DFT results

| crystal | space group | system | method | remark | result |
|---|---|---|---|---|---|
| ferroelectric orthorhombic HfO2 | - | tungsten dopant on a hafnium site (W(Hf)), with the pure elements as reservoirs | r2SCAN with HSE06 band edges | not checked against measurements | energy of defect formation with the Fermi level at the gap centre 5.85 eV; equilibrium charge state for a mid-gap Fermi level 1 e |
| orthorhombic Ta3N5 | #63 | bromine dopant on a nitrogen site (Br(N)), on the 8f site with 3 Ta neighbours at a mean 2.01 Å, with the pure elements as reservoirs | HSE06 | not checked against measurements | energy of defect formation with the Fermi level at the gap centre 0.84 eV; equilibrium charge state for a mid-gap Fermi level 2 e; formation energy in the +2 charge state with the Fermi level at the valence band maximum -1.43 eV |